Simulation summary

compound & symmetry & functional & remark & volume [Å³ per atom] \\
\hline
potassium hexafluorotantalate & Fm$\bar{3}$m, cubic & PBEsol+D3(BJ)-ATM & - & 23.0 \\
Sc$_{6}$Ni$_{2}$RuIr$_{3}$ & C2/m, monoclinic & PBEsol & doubtful: it relaxed to a cell whose proportions differ from the given one's by over 8% & 15.9 \\